Computed values

According to r²SCAN, Cr3RuO8H2 in C2/m has a mass per unit volume of 5.24 g/cm3, a decomposition energy (negative if stable) of 18 meV/atom, a cohesive energy per atom of 4.97 eV atom⁻¹ and a DOS at EF of 0.10 per eV per atom. At the r²SCAN level, barium hexafluorotitanate in P4_2/mcm shows an average volume per atom of 15.8 Å^3/atom.